According to r2SCAN+rVV10, one H2S molecule on free-standing graphene with a ten-atom hole (two fused rings) whose 8 rim atoms each carry one H (remark: a lower path may be missing) has a zero-point vibrational energy (ZPVE) correction at the penetration transition state, referenced to the free gas of 0.059 eV.

At the transition-state theory on r2SCAN+rVV10 level, isolated S adatom on an h-BN monolayer (remark: this method missed its lab check on barriers; assumes that the spin changes freely along the path) shows a single-path hopping rate in the most favourable direction at 25 °C of 38000 s⁻¹, a single-path hopping rate in the most favourable direction at 100 °C of 2.5e+06 s⁻¹, a single-path hopping rate in the most favourable direction at 250 °C of 2.9e+08 s⁻¹ and a single-path hopping rate in the most favourable direction at 400 °C of 4.2e+09 s⁻¹.

At the ωB97M-V/SMD//B3LYP-D4 with 12 explicit outer waters level, [Au(C10H13N2O8)(OH)]- in aqueous media (square planar, singlet, ligand bound by 1 amine N and 2 carboxyl O, protonated at carboxyl O; ligand, in any protonation state: ethylenediaminetetraacetate) shows a net IAO charge on the outer-sphere waters of -0.42 e.

According to DFT-HSE06, a Ni-on-Sn substitution (NiSn) in tetragonal rutile SnO2 (N↑ − N↓ equivalent to 3 μB at q = -1 and 2 μB at q = -2) (remark: the spin is unsure; such values missed their lab check) has a Franck–Condon relaxation energy in charge state -1 after a vertical transition from charge state -2 of 0.72 eV, a S (q = -1, from the q = -2 geometry) of 11, an effective phonon frequency ħΩ for charge state -1 in the -1/-2 configuration coordinate diagram of 60 meV, a Franck–Condon relaxation energy in charge state -2 after a vertical transition from charge state -1 of 0.72 eV, a S (q = -2, from the q = -1 geometry) of 11 and an effective phonon frequency ħΩ for charge state -2 in the -1/-2 configuration coordinate diagram of 59 meV.

At the PBEsol on rescaled r2SCAN geometries level, decohesion at a (100) layer of aluminum atoms substituting for copper in Cu (Fm-3m, No. 225) (Al areal density 3.92 nm⁻², i.e. 1 per 4 in-plane primitive cells, uncharged cell, interlayer spacing 1.79 Å at the cut) (remark: not checked against measurements) shows a change in unrelaxed cleavage energy per Al atom with respect to the pristine crystal of -0.10 eV, a maximum traction under rigid separation (estimated at the r2SCAN peak-traction opening) of 24.1 GPa and a relative change in maximum cleavage stress with respect to the pristine crystal, estimated at the separation where the r²SCAN traction peaks of -3.3 %.

At the r2SCAN with semicore states level, an In atom (bonded to 6 O at 2.03 to 2.33 Å) in amorphous ternary oxide containing indium and gallium in a mole ratio of 3 to 1 (defect-free, melt-quenched sample 8) (remark: such values missed their lab check, which had only other elements; a learned potential made the glass) shows a quadrupole coupling constant C_Q of ¹¹⁵In of 199 MHz.

According to harmonic transition-state theory on r2SCAN+rVV10//rev-vdW-DF2, the dissociation of adsorbed SiHI2 into adsorbed SiI2 and H on Si/Ti-terminated C54 TiSi2(131) (a < b < c setting) (remark: the same calculation in rev-vdW-DF2 missed its lab check on barriers; a lower path, on which other bonds change too, may exist) has a log10(k1/s⁻¹), forward step, T = 200 °C of 0.7, a log10(k1/s⁻¹), forward step, T = 300 °C of 2.9, a log10(k1/s⁻¹), forward step, T = 400 °C of 4.5 and a log10(k_rev/s⁻¹) at 300 °C, per site at unit coverages of 7.1.

At the PBEsol ΔSCF on r2SCAN+rVV10 geometries level, a surface Pd atom (bonded to H and 9 Pd, and to B of the adsorbate; 0.1 Å above the adsorbate-free surface's top heavy atom; one of 2 alike) beside reacted B2H6 (split into B2H5 (on Pd) and H (on Pd)) on bare Pd(111) slab (at a coverage of 0.95/nm²) (remark: its lab check passed, but had no case like this; other products may be lower) shows a BE(Pd 3d5/2) relative to the Fermi edge with single-line experimental calibration of 335.59 eV and a Pd 3d5/2 relative binding energy (substrate line set to zero) of 0.51 eV.

At the r2SCAN on HSE06 geometries level, Mn on Hf's site in HfSiO4 (I41/amd) (charge +1, spin 2, about Cs symmetry, nucleus: Mn with 6 O at 1.89 to 2.10 Å, part of the defect and with the most spin) (remark: the ground state is unsure) shows a Voronoi spin population of the atom of 2.950 electrons.

At the HSE06 on r2SCAN+rVV10 geometries level, polar orthorhombic (Pca21) HfO2 with Ti on 6.25% of the cation sites ((001) film at +2% biaxial strain, one quasi-random Hf30Ti2O64 cell, uniform polarization reversal with the polar and spacer layers swapping roles) shows a calculated bandgap (at the transition state) of 4.78 eV.

At the DD-PBE0 level, interstitial H in amorphous Sn-Zn-O with an Sn/Zn atomic ratio of 2/1 (remark: a learned potential made the glass; not checked against measurements) shows a std. dev. among sites of the +1/-1 transition energy level (only hydride sites kept for q = -1) of 0.22 eV.

At the r2SCAN+rVV10 level, the reaction H2Se(g) → SeH* + H* (dissociative adsorption; SeH goes to the In atom and H to the P atom) at the two atoms of one dimer (bare In and bare P) on InP(001)-2×4 mixed-dimer surface, clean (in-plane supercell area of 2.77 nm²) (remark: its k-points omit Γ, so the gap may be too wide) shows a highest occupied orbital energy E_HOMO of the unreacted slab (vacuum level at zero) of -4.67 eV and a vacuum-aligned lowest empty level of the slab before the surface reaction of -3.30 eV.

At the PBEsol on HSE06 geometries level, the H–Si complex (H_i–Si_Zr) in monoclinic ZrO2 (P21/c, No. 14) (charge 0, spin 1/2, about C1 symmetry, nucleus: O with 1 Si at 1.64 Å and 2 Zr at 2.16 to 2.17 Å, 1.64 Å from the atom with the most spin) (remark: this charge is never the stable one) shows an isotropic hyperfine interaction with the oxygen-17 nucleus of -12.1 MHz, a ¹⁷O dipolar hyperfine coupling T (A∥ = a_iso + 2T) of -6.05 MHz, a quadrupolar coupling constant χ of oxygen-17 of 2.16 MHz and a Voronoi spin population of the atom of 0.034 electrons.

At the TASK level, an N vacancy near the interface of Al2O3 on GaN(0001) (1.5 Å into the GaN from interface 1, the Ga face, (0001), of GaN against Al2O3) (remark: one site in one model; the defect moves or rebonds away from this site; includes a wider rearrangement of the stack; the same calculation in HSE06 missed its lab check) shows a +3/+1 CTL relative to the GaN VBM of 1.23 eV.

At the r2SCAN+rVV10 level, a surface O atom (bonded to Ti, and to Ti of the adsorbate; 0.5 Å below the adsorbate-free surface's top heavy atom) beside the adsorbed product of the step O-H* + TiBr4 → O-TiBr3* + HBr on hydroxylated (001) face of anatase-phase TiO2 bearing 4.7 terminal OH groups per square nanometer (at a coverage of 0.78/nm²) (remark: the real surface's full reconstruction is left out; the product may have lower forms) shows a bond length d(O-Ti) of 1.82 Å and an O(surface)-Ti(adsorbate) bond distance of 1.80 Å.

At the DFT-PBEsol level, the band of the Ru-C stretch of C bonded to O and Ru (one mode per cell) at the reacting site before the step W(CO)5* → W(CO)4* + CO* (earlier: W(CO)6 dissociates at its bond to CO) on bare Ru(0001) (1.0 nm² cell) (remark: such values missed their lab check in r2SCAN+rVV10) shows a harmonic vibrational frequency of 491 cm^-1.

According to DFT-r2SCAN, an added chlorine atom in amorphous Ta4N (in one cell, at the highest saddle of the easiest endless path, with nearby atoms Ta 2.30, Ta 2.30, Ta 2.41, Ta 2.51, Ta 2.79, Ta 2.80 Å away, without zero-point energy) (remark: not checked against measurements; for H in metallic glasses such barriers are mostly above the measured ones; a learned potential made the glass) has a permeation activation energy EP per atom with respect to Cl2 gas of 3.03 eV.

According to r2SCAN ΔSCF on r2SCAN+rVV10 geometries, a surface N atom (bonded to 3 Al, and to C of the adsorbate; 0.1 Å below the adsorbate-free surface's top heavy atom) beside intact adsorbed CoCp(CO)2 on AlN(10-10) (clean surface) (at a coverage of 1.08/nm²) (remark: its lab check passed, but had no case like this) has a N 1s BE (vs. E_vac of the adsorbate-free surface, one-point calibration to experiment) of 402.51 eV, a N 1s relative binding energy (substrate line set to zero) of 1.40 eV, a N 1s core-level shift excluding final-state screening, relative to the same line of the substrate of 1.10 eV and a final-state contribution to the N 1s core-level shift relative to the substrate peak of 0.30 eV.

At the DFT-PBEsol level, o-Hf0.5Zr0.5O2 (Pca2₁, polar) with 3.12% of O sites vacant and uncompensated ((111)-oriented film at 0% epitaxial strain, biaxial, one Hf16Zr16O62 special quasirandom structure, uniform switching through the Pbcm phase, oxygen ions passing through the cation planes) (remark: the same calculation in r2SCAN+rVV10 missed its lab check; real films switch at far lower fields) shows an intrinsic coercive field from the maximum slope of the switching path, forward of 15.0 MV/cm and a backward intrinsic coercive field (maximum-slope estimate from the switching path) of 15.2 MV/cm.

At the PW6B95-D3(BJ)//ωB97X-D3(BJ) level, gaseous Rh(CH3C(O)O)F5 (remark: the doublet is spin-contaminated, so the true gap may be twice this) shows a relative energy of the doublet state with respect to the quartet of 9.6 kJ mol⁻¹.

According to LAK with a full core hole on r2SCAN geometries, an O atom (neighbours Ga at 2.03 Å (which has 6 O), Ga at 2.03 Å (5 O), In at 2.21 Å (6 O), In at 2.21 Å (6 O)) in amorphous ternary oxide containing indium and gallium in a mole ratio of 2 to 1 (pristine, quenched model 2, 1 eV broadening, energies calibrated against the measured ZnO peak) (remark: not checked against measurements; a learned potential made the glass) has a cross section at the 1st of 3 maxima in the O K-edge NEXAFS spectrum of 1.10 Mb, a cross section at the 2nd of 3 maxima in the O K-edge NEXAFS of 0.92 Mb and a photoabsorption cross-section σ at the 3rd of 3 O K-edge peaks of 0.75 Mb.

According to r2SCAN+rVV10 with HSE06 band edges, B on Mo's site in 2H-MoTe2 (P63/mmc) (remark: a charge may not be stable; this method missed its lab check) has a maximum stable charge state, q_max of 1 e.

At the DFT-r2SCAN level, an O atom (bonded to 4 In; 3.71 Å from the defect) at interstitial H (charge +1; as a hydroxyl; nearest metals In at 2.7 Å, In at 2.8 Å, Zn at 2.8 Å, In at 2.9 Å and In at 3.1 Å) in amorphous ternary oxide containing indium and zinc in a mole ratio of 2 to 1 (remark: such values missed their lab check; a learned potential made the glass; the sign means little, as η is near 1) shows a C_Q(¹⁷O) of 1.76 MHz and a quadrupolar asymmetry of 1.

At the HSE06-D3(BJ)//r2SCAN+rVV10 level, the reaction O-GaEt2* + O3 → O-GaEt(OOOEt)* (oxidant's insertion; following O-H* + GaEt3 → O-GaEt2* + C2H6; the grafted Ga is bonded to one O and one OH of the surface) on hydroxylated β-Ga2O3(010) surface (5.8 terminal OH nm⁻², 5.8 bridging OH nm⁻²) (A = 1.37 nm² per surface cell) (remark: not checked against measurements) shows a reaction energy with the separated reactants as the zero of energy, to the product of -3.60 eV.